According to PBEsol, the band of the bend of OH bonded to Si (mixed with the Si-O stretch of OH bonded to Si; 2 modes per cell) at the reacting site before the step O-HfBr3* + NH3 → O-HfBr2(NH2)* + HBr (earlier: HfBr4 binds at O-H and loses Br as HBr) on SiO2(101) (α-cristobalite, 4.9 single silanols/nm²) (simulation cell of 1.6 nm²) (remark: such values missed their lab check in r2SCAN+rVV10) has a harmonic wavenumber (intensity-weighted mean) of 891 cm-1.